PBEsol on HSE06 geometries run on wurtzite gallium(III) nitride, substitutional Li impurity at the Ga site next to an interstitial H atom, charge +1, spin 1, about Cs symmetry, nucleus: Ga with 4 N at 1.93 to 1.95 Å, 1.95 Å from the atom with the most spin, mean of 2 alike, the lower in isotropic coupling's size of 2 such finished: CQ(⁶⁹Ga) = 8.39 MHz, net spin within the atom's Voronoi cell = 0.000 electrons
DFT-r2SCAN run on amorphous InGaO_x (In/Ga = 1/2), Ga atom (bonded to 4 O at 1.79 to 1.87 Å), no defects, quench #4 (remark: such values missed their lab check; a learned potential made the glass) finished: C_Q (e²qQ/h) of ⁷¹Ga = -18.9 MHz, electric-field-gradient (EFG) asymmetry η = 0.69
DFT-r2SCAN run on amorphous GaZnO_x (Ga/Zn = 1/2), Ga atom (bonded to 4 O at 1.80 to 1.91 Å), no defects, quench #6 (remark: such values missed their lab check; a learned potential made the glass; the sign means little, as η is near 1) finished: C_Q (e²qQ/h) of ⁷¹Ga = -16.0 MHz, electric-field-gradient (EFG) asymmetry η = 0.92
rev-vdW-DF2 run on bond-breaking step HCHO* → CH2* + O* on iodine-precovered molybdenum (110), 6.2 I nm⁻², 1.12 nm² surface supercell (remark: not checked against measurements) finished: reaction energy with each species adsorbed separately = -1.74 eV
r2SCAN+rVV10//rev-vdW-DF2 run on the reaction cyclo[CH2CH2CH2CH2CH2CH2]* → cyclo[CH2CH2CH2CH2CH2CH]* + H* on Si/Ti-terminated C54-TiSi2(131) (axes a < b < c) (remark: not checked against measurements) finished: reaction energy with each species adsorbed separately = 0.24 eV
PBEsol at r2SCAN's lattice run on 4H-silicon carbide (P63mc), substitutional Mg impurity at the Si site next to a substitutional vanadium impurity at the Si site, 4H polytype, charge -1, Cs symmetry, local vibrational mode: the highest of 5, mostly of atoms other than the defect's Mg (remark: the structure may be metastable in r2SCAN; may lie within the host's longitudinal optical band) finished: harmonic frequency = 952 cm⁻¹
optB88-vdW//rev-vdW-DF2 run on H2 adsorbed on Si-terminated NiSi2(111) precovered with 9.5 Cl per nm², 1.15 nm² cell (remark: the same calculation in rev-vdW-DF2 missed its lab check on clean surfaces; the surface itself rearranges) finished: chemisorption or physisorption energy (negative if bound) = -0.07 eV, ΔE_ads relative to the clean surface (positive = weaker adsorption) = -0.01 eV
r2SCAN on r2SCAN+rVV10 geometries run on hydroxylated h-La2O3(0001) with 10.0 OH nm⁻², O atom (in AlClHO; bonded to H and Al; accepting an H bond from O) of the adsorbed product of the step O-AlCl2* + H2O → O-AlCl(OH)* + HCl (earlier: AlCl3 monomer binds at O-H and loses Cl as HCl), θ = 0.83 nm⁻² (remark: one of several forms of this termination; the surface is metastable, as it has a lower form; the product may have lower forms; a little less sure, as it converged slowly) finished: Bader charge on O in the core-hole state, including the charge of the hole = -0.99 e, adsorbate Bader electron gain in the core-hole state (overstates charge transfer) = 0.12
HSEsol run on disilicon dinitride oxide (Si2N2O) (Cmc21), substitutional Al impurity at the Si site next to a substitutional Al impurity at the Si site, most favourable atomic arrangement for each defect charge (remark: the supercell may bias an open shell's anisotropy; not checked against measurements) finished: lowest eigenvalue of the elastic dipole tensor in charge state +1, with the Fermi level at the VBM (positive for lattice expansion) = 4.8 eV, median eigenvalue of Pij for q = +1 and EF = Ev (positive = lattice expansion) = 10.2 eV, P_max(q = +1, EF = E_VBM), largest eigenvalue of the elastic dipole tensor (positive = expansion) = 13.7 eV
DFT-r2SCAN run on InGaZnO4 quenched into the amorphous state at 3 K ps⁻¹, Ga atom (bonded to 4 O; 3.60 Å from the defect) at an O vacancy with one H 2.4 Å away (charge -1; as H on metal; the missing O was bonded to 2 Ga and 1 Zn; the metals nearest to the vacant site are Zn at 1.4 Å, Ga at 1.4 Å, Ga at 2.0 Å, Zn at 3.4 Å and Zn at 3.7 Å) (remark: such values missed their lab check; a learned potential made the glass; it may ionize in a larger cell; metals trap two of the electrons, and in HSE06 such forms are almost never as stable as charge +1) finished: C_Q (e²qQ/h) of ⁷¹Ga = 30.2 MHz, electric-field-gradient (EFG) asymmetry η = 0.30
HSE06-D3(BJ)//r2SCAN+rVV10 run on CrF3 bulk phase (R-3c), etch reaction CrF3(s) + HCl(g) → CrF2Cl(g) + HF(g) (remark: only r2SCAN+rVV10 has a lab check's verdict) finished: net reaction energy per atom removed = 3.14 eV
harmonic transition-state theory on RPBE//rev-vdW-DF2 run on surface reaction CH3CHCHC* → CH3CCHC* + H* over θ-CuAl2(101) (Al/Cu termination) (remark: the surface itself rearranges) finished: log10 of the forward rate constant in s⁻¹ at 200 °C = 2.4, log10 of the forward rate constant in s⁻¹ at 300 °C = 4.4, log10 of the forward rate constant in s⁻¹ at 400 °C = 5.7, log10 of the site-normalized backward rate constant in s⁻¹ at unit coverages, 300 °C = 5.0
optB86b-vdW on r2SCAN geometries run on MoC (P-6m2), Fe migration by the vacancy mechanism, on Mo's site, paired with a vacancy of Mo finished: magnetic moment of the iron atom in the minimum-energy configuration = 0 μ_B
TASK on r2SCAN geometries run on Zn2SnO4 (P4122) with 6.25% Ce substitution for Zn (1.5×10²¹ cm⁻³), charge-neutral periodic doping, site bonded to 4 oxygen atoms, cell fixed to the undoped r2SCAN lattice, dopant site symmetry 2, no spin-orbit interaction (remark: not checked against measurements) finished: band velocity at the Fermi surface normalized to the undoped band's (corrected for the dopant array's band folding) = 0.97, unfolded-band spectral weight at kF = 88 %, Ce contribution to the band at the Fermi level = 4.0 %, projection of the pristine host band onto the atom the dopant replaces, at the Fermi surface = 1.8 %
all-electron r2SCAN ΔSCF on r2SCAN+rVV10 geometries run on gaseous aluminium trichloride dimer (Al2Cl6), Cl atom (bonded to 2 Al; one of 2 alike), isolated gas-phase molecule (remark: its lab check passed, but lacked some of these elements) finished: Cl 2p3/2 core-electron binding energy shift (ΔCEBE) relative to Cl bound to H in an isolated HCl molecule = 0.17 eV
transition-state theory on RPBE with r2SCAN+rVV10's prefactor run on a single Co adatom on Cu(111) with Bi in a quarter of its top layer (remark: not checked against measurements; the added element's arrangement is assumed; the prefactor is assumed, and may be tenfold off) finished: adatom-surface atom exchange rate per path at 25 °C = 100 s⁻¹, adatom-surface atom exchange rate per path at 100 °C = 13000 s⁻¹, adatom-surface atom exchange rate per path at 250 °C = 3.1e+06 s⁻¹, adatom-surface atom exchange rate per path at 400 °C = 6.5e+07 s⁻¹